Simulation summary

According to SevenNet-0 (machine-learned potential), Mg2Sc2Ag3 (space group R-3m) has a V/N of 21 Å³ per atom. At the HSE level, a (110)-oriented surface of tetragonal ZnAu2Ni (space group P4mm, tetragonal) (6.0 Å thick) shows a N(E) within ~0.2 eV of EF of 0.320 states/eV per atom. At the r2SCAN+rVV10 level, a substitutional iron impurity (Fe_Ru) in hcp Ru (1-in-36 replacement) shows a substitutional energy of 0.4 eV. According to PET-MAD-S 1.6 (machine-learned potential), tetragonal PbCl2F (space group I4/mmm, tetragonal) has a highest Γ-point phonon frequency of the simulation cell of 395.7 cm-1. According to WC, Y6Ru5Ag (space group Immm) has a calculated energy gap of 0.0 eV. According to optB86b-vdW, tetragonal Sn5RhLa (space group P4/mmm, tetragonal) has a N(E) within ~0.4 eV of EF of 0.510 states/eV per atom. According to r2SCAN+rVV10, hexagonal CuSe2 (space group P6_3/mmc, hexagonal) has a N(E) within ~0.2 eV of EF of 0.492 states/eV per atom. At the GGA-PBEsol level, a (101)-oriented surface of tetragonal Mg4CaBa5 (space group P4/mmm, tetragonal) (8.4 Å thick) shows a surface energy γ of 0.5 J/m^2. At the GGA-PBEsol level, a selenium atom occupying a tellurium lattice site (Se_Te) (3-fold site) in triclinic KHTe (space group P1, triclinic) (doped with 16.7% selenium) shows a lattice constant a of 5.535 angstrom, a b lattice parameter of 5.579 angstrom, a lattice constant c of 6.007 angstrom and an average bond length at the dopant site (3 nearest neighbors) of 2.819 angstrom. According to MACE-MPA-0 (machine-learned potential), a neutral oxygen self-interstitial (O_i) in 6H-perovskite Ru2LaBa3O9 (30 atoms per supercell, pure elements as reference) has a defect formation energy of 0.2 eV. At the MS-PBEl level, a (100)-oriented surface of tetragonal AlHf2 (space group I4/mcm, tetragonal) (16.9 Å thick) (remark: doubtful: it includes the strain energy of another functional's geometry) shows a surface energy γ of 2.0 J/m^2. According to GGA-PBEsol, In substituting for Si in Nb5Si3 (space group P63/mcm) (1 in 12) has a substitutional energy of 2.4 eV. At the GGA-PBEsol level, a cesium atom occupying a rubidium lattice site (Cs_Rb) in tetragonal VRb2Cl4Br2 (space group I4/mmm, tetragonal) (1-in-8 replacement) shows a N(E) within ~0.4 eV of EF of 0.442 states/eV per atom, a spin polarisation in the vicinity of the Fermi level of 99.11 %, a total magnetic moment per cell of 4 μB and a largest atomic spin magnetic moment of 0.978 μB. At the r2SCAN+rVV10 level, trigonal In2CuNi2 (space group P3m1, trigonal) shows an E_form of -0.1 eV atom⁻¹. At the GGA-PBEsol level, a (10-10)-oriented surface of rhombohedral Bi2AuSb (space group R-3m, rhombohedral) (11.2 Å thick) shows a surface energy γ of 0.6 J/m^2. At the WC level, a tungsten atom occupying a molybdenum lattice site (W_Mo) in A15 Mo3Ge (doped with 16.7% tungsten) shows a N(E) within ~0.4 eV of EF of 0.504 states/eV per atom.